(101̄0) cleavage through a layer of substitutional Sb on N sites in aluminum nitride (AlN) (space group P6₃mc, no. 186) (wurtzite-type, 1 Sb per 4 planar primitive cells (1.62 at./nm²), electrically neutral cell, fracture through the 1.79 Å gap between atomic planes, Al and N in the outermost layer of each face) was studied in PBEsol on rescaled r2SCAN geometries (remark: not checked against measurements), where its rigid ΔW_sep per Sb atom (doped minus pure crystal) equals -3.35 eV, its maximum traction under rigid separation (estimated at the r2SCAN peak-traction opening) equals 37.3 GPa and its relative shift of the maximum traction from the pure-crystal value, estimated at the opening of maximum traction in r2SCAN equals -11.4 %.